DFT results

With DFT (r2SCAN), we obtain for a suspended (100)-oriented film, 1.05 nm in thickness, of AlOs [#221] (7 atomic layers thick, Al-terminated top and bottom, current in the [011] direction at 300 K) (remark: not checked against measurements) a ballistic Landauer conductance per unit width at μ − E_F = -0.2 eV of 13.2 G₀/nm, a ballistic Landauer conductance per unit width at μ − E_F = -0.1 eV of 13.2 G₀/nm, a ballistic Landauer conductance per unit width at μ − E_F = +0.1 eV of 10.2 G₀/nm and a ballistic Landauer conductance per unit width at μ − E_F = +0.2 eV of 7.94 G₀/nm.
With PBEsol on rescaled r2SCAN geometries, we obtain for a suspended (100)-oriented film, 1.24 nm in thickness, of AlNb3 [#223] (9 atomic planes, Al/Nb termination top and bottom, 300 K, I ∥ less conductive in-plane <100> axis) (remark: not checked against measurements; functionals differ widely on its moments) a ballistic Landauer conductance per unit width at μ − E_F = -0.2 eV of 8.67 G₀/nm, a ballistic Landauer conductance per unit width at μ − E_F = -0.1 eV of 9.40 G₀/nm, a ballistic Landauer conductance per unit width at μ − E_F = +0.1 eV of 7.89 G₀/nm and a ballistic Landauer conductance per unit width at μ − E_F = +0.2 eV of 9.60 G₀/nm.
With RPBE on rescaled r2SCAN geometries, we obtain for a suspended (100)-oriented film, 1.26 nm in thickness, of AlCu3 [#59] (6 atomic planes, setting with b longer than a, at 300 K, conduction along [001]) (remark: not checked against measurements) a ballistic Landauer conductance per unit width at μ − E_F = -0.2 eV of 12.7 G₀/nm, a ballistic Landauer conductance per unit width at μ − E_F = -0.1 eV of 12.9 G₀/nm, a ballistic Landauer conductance per unit width at μ − E_F = +0.1 eV of 13.7 G₀/nm and a ballistic Landauer conductance per unit width at μ − E_F = +0.2 eV of 13.8 G₀/nm.
Calculations on a suspended (0001)-oriented film, 0.65 nm in thickness, of Os [#194] (thickness: 3 atomic layers, top-side adsorbate: ordered F at 7.7 atoms/nm², temperature: 300 K, transport direction: [1-100]) with PBEsol on rescaled r2SCAN geometries (remark: not checked against measurements) yield a ballistic Landauer conductance per unit width at μ − E_F = -0.2 eV of 9.81 G₀/nm, a ballistic Landauer conductance per unit width at μ − E_F = -0.1 eV of 9.48 G₀/nm, a ballistic Landauer conductance per unit width at μ − E_F = +0.1 eV of 9.68 G₀/nm and a ballistic Landauer conductance per unit width at μ − E_F = +0.2 eV of 9.88 G₀/nm.
With PBEsol on rescaled r2SCAN geometries, we obtain for a free-standing 1.29 nm thick (001) film of Pt2Si [I4/mmm] (9 atomic layers, both faces Si-terminated, 300 K, current along [010]) (remark: not checked against measurements) a Sharvin conductance per unit width of 6.67 G₀/nm, a ballistic conductance per unit area of 0.402 ×10¹⁵ S/m², a (G_bal/A)/(G_bal/A)_bulk of 0.804 and a conductivity relative to bulk at the same constant relaxation time of 0.511.
Calculations on a suspended (0001)-oriented film, 0.46 nm in thickness, of Ti [#194] (2-layer slab at 300 K, current in the [1-100] direction) with RPBE on rescaled r2SCAN geometries (remark: not checked against measurements) yield a ballistic Landauer conductance per unit width at μ − E_F = -0.2 eV of 4.60 G₀/nm, a ballistic Landauer conductance per unit width at μ − E_F = -0.1 eV of 4.24 G₀/nm, a ballistic Landauer conductance per unit width at μ − E_F = +0.1 eV of 3.48 G₀/nm and a ballistic Landauer conductance per unit width at μ − E_F = +0.2 eV of 4.91 G₀/nm.
Calculations on a suspended (110)-oriented film, 1.86 nm in thickness, of CoSi [#198] ([1-10] transport at 300 K, slab of 36 atomic layers with two silicon-terminated surfaces, each cleaved 0.58 Å above the subsurface Co/Si layer) with RPBE on rescaled r2SCAN geometries (remark: not checked against measurements; functionals differ widely on its moments) yield a ballistic Landauer conductance per unit width at μ − E_F = -0.2 eV of 7.37 G₀/nm, a ballistic Landauer conductance per unit width at μ − E_F = -0.1 eV of 5.17 G₀/nm, a ballistic Landauer conductance per unit width at μ − E_F = +0.1 eV of 4.28 G₀/nm and a ballistic Landauer conductance per unit width at μ − E_F = +0.2 eV of 4.94 G₀/nm.
Calculations on a free-standing 4.01 nm thick (110) film of RuAl [Pm-3m] (19 atomic layers, 300 K, current along [001]) with DFT (r2SCAN) (remark: not checked against measurements; a slightly lower magnetic state may exist) yield a ballistic Landauer conductance per unit width at μ − E_F = -0.2 eV of 65.9 G₀/nm, a ballistic Landauer conductance per unit width at μ − E_F = -0.1 eV of 64.5 G₀/nm, a ballistic Landauer conductance per unit width at μ − E_F = +0.1 eV of 58.4 G₀/nm and a ballistic Landauer conductance per unit width at μ − E_F = +0.2 eV of 50.9 G₀/nm.
With PBEsol + non-self-consistent spin-orbit coupling on rescaled r2SCAN geometries, we obtain for a suspended (11-20)-oriented film, 1.13 nm in thickness, of MoP [#187] (thickness: 7 atomic layers, top-side adsorbate: ordered F at 5.6 atoms/nm², temperature: 300 K, transport direction: [0001]) (remark: not checked against measurements; functionals differ widely on its moments) a ballistic Landauer conductance per unit width at μ − E_F = -0.2 eV of 8.98 G₀/nm, a ballistic Landauer conductance per unit width at μ − E_F = -0.1 eV of 7.70 G₀/nm, a ballistic Landauer conductance per unit width at μ − E_F = +0.1 eV of 8.57 G₀/nm and a ballistic Landauer conductance per unit width at μ − E_F = +0.2 eV of 7.02 G₀/nm.